formula & space group & system & method & result \\
\hline
Ta4Ru & I4/m & - & r2SCAN & average energy of a set of vacancies 3.20 eV \\
tetragonal CsMgBi & #129 & - & r2SCAN+rVV10 & density 5.40 g/cm^3; energy above the convex hull of competing phases -136 meV per atom; energy of cohesion 2.36 eV/atom \\
tetragonal HgBeSe$_2$(110) surface & #122 & - & band alignment in G0W0 (on r2SCAN's bands) & G₀W₀ ionisation potential (IP) 6.63 eV; E$_{vac}$ − E$_{CBM}$ (G0W0, most stable face) 4.50 eV \\
orthorhombic NaLiNb$_2$Te$_4$(010) surface & #58 & - & r2SCAN+rVV10 & γ$_{surf}$ 0.54 J/m2 \\
Hf3Al & Pm-3m & (221) surface & r2SCAN & WF 3.87 eV \\
MoIn16Al16Sb31 & Cmm2 & - & r2SCAN+rVV10 & density 5.08 g/cm^3; energy above the convex hull of competing phases 86 meV per atom; energy of cohesion 3.18 eV/atom; electronic density of states at the Fermi level N(E$_F$) 0.00 per eV per atom \\
half-Heusler TiCoSb(100) surface & #216 & non-spin-polarized & r2SCAN & γ$_{surf}$ 2.14 J/m2 \\
hexagonal Zr$_6$Hg$_6$C$_5$ & #187 & - & r2SCAN & theoretical VBM–CBM gap 0.00 eV \\
π-ErBO$_3$ & - & - & r2SCAN & self-trapped hole (STH) binding energy 0.72 eV; ε$_{STH}$ − ε$_{VBM}$ 2.23 eV \\
AcGe & Cmcm & - & r2SCAN & net magnetization 0.00 μB per atom \\
cubic Y$_4$Rh$_3$ & #220 & - & revTPSS & net magnetization 0.00 μB per atom \\
Li2C6(CO3) & P-3c1 & - & HSE06 & theoretical VBM–CBM gap 0.13 eV \\
cubic Na$_3$Li$_3$Cr$_2$F$_{12}$ & #230 & - & a learned potential, on slabs that it relaxed and DFT didn't & mean surface energy γ of the equilibrium morphology (slabs relaxed by ML force field, not by DFT) 0.63 J/m2; surface area share of the dominant form in the equilibrium morphology (slabs relaxed by ML potential, not DFT) 99 %; Wulff shape flatness (MLIP-relaxed slabs, no DFT relaxation) 1; elongation of the equilibrium crystal shape from slabs relaxed with a machine-learned potential rather than DFT 1; Wulff shape sphericity (MLIP-relaxed slabs, no DFT relaxation) 0.91 \\
orthorhombic AcInN$_2$ & #33 & - & HSE06 & atomic volume 19.4 Å³ per atom \\
orthorhombic Ca$_4$AgZn$_3$(001) surface & #25 & - & r2SCAN & γ$_{surf}$ 0.51 J/m2 \\
rhombohedral Ba$_2$TiO$_3$(TeO$_3$) & #146 & - & r2SCAN & net magnetization 0.00 μB per atom \\